When a β′-TiCu4(100) slab (8.7 Å film) is calculated with r2SCAN, the surface energy is 2.27 J/m2.
When a neutral boron interstitial in Ga2AlB3As6 (space group Cm) (48-atom cell) is calculated with r2SCAN, the net spin moment of the cell is 0.997 μB and the largest spin moment on one atom is 0.180 μB.
We ran r2SCAN on the (100) surface of Fe2MnGeN (space group I4/mcm) (5.1 Å film) (remark: not the ground state) and found that its density of states within about 0.2 eV of the Fermi level is 0.544 states/eV per atom, its spin polarisation near the Fermi level is -15.74 % and its largest spin moment on one atom is 3.383 μB.
We ran PBEsol on Al substituting for Co in Cr2Co (space group I4/mmm) (1 in 9) and found that its density of states within about 0.4 eV of the Fermi level is 0.993 states/eV per atom.